Q: What does harmonic transition-state theory on RPBE//rev-vdW-DF2 give for the migration of the cyclo[CCHCHCHCH] ligand from Rh(cyclo[CCHCHCHCH])(cod)* onto the Rh(111) surface, leaving Rh(cod)* (cod: 1,5-cyclooctadiene)?
A: The log10 of the forward rate constant in s⁻¹ (200 °C) is 7.6, the log10 of the forward rate constant in s⁻¹ (300 °C) is 8.6, the log10 of the forward rate constant in s⁻¹ (400 °C) is 9.2 and the log10 of the backward rate constant in s⁻¹ (300 °C, per site at unit coverages) is 10.8.